Simulation summary

* ZrTa4Co (P4/mmm): HSE computed band gap 0.00 eV
* VB$_2$F$_8$ (#12), neutral Cu interstitial defect, supercell size: 33 atoms: r²SCAN+rVV10 total spin magnetic moment of the cell 10 μ_B, maximum site-projected spin moment 2.623 μ_B
* CdYbNa$_2$Sb$_2$ (#26), Cd-site In, 1 in every 4 substituted: PBEsol+D3(BJ) (remark: 4f levels left out) computed HOMO-LUMO gap 0.000 eV
* In3Ga4Sb7 (I-4m2), neutral Sb vacancy (site 3 of 4), 28-atom cell, from the pure elements: OFR2 (remark: doubtful: it includes the strain energy of another functional's geometry) E$_{form}$ 3.21 eV
* AlMo$_4$S$_8$ (#119), (001) face, t$_{film}$ = 14.5 Å: r²SCAN surface energy per unit area 0.45 J/m2
* Ru$_2$CaAs$_2$ (#139), As-site Sb, 1 in every 10 substituted: r²SCAN energy of substitution 0.83 eV
* In$_4$AgSbSe$_8$ (#160): r²SCAN cell length a 8.151 Å, c 19.86 Å
* Mn$_2$Ge (#194), Ge-site Si, 1 in every 12 substituted: GGA-PBEsol energy of substitution -0.67 eV
* AuLa$_2$Ge (#123), neutral Ge vacancy, supercell size: 32 atoms: optPBE-vdW near-Fermi-level density of states (DOS, window half-width ≈ 0.4 eV) 0.888 states/eV per atom
* alpha-quartz germanium dioxide (#152), (10$\bar{1}$1) face, t$_{film}$ = 3.4 Å: EV93 VBM depth below vacuum 6.12 eV
* AuPd$_2$Pt (#12): PET-OMat-S (machine-learned potential) lowest optical-branch frequency at the BZ center (negative for an imaginary mode) 47.05 cm-1
* SnKH (#40), (100) face, t$_{film}$ = 11.7 Å: LDA (remark: doubtful: it includes the strain energy of another functional's geometry) surface energy per unit area 0.44 J/m2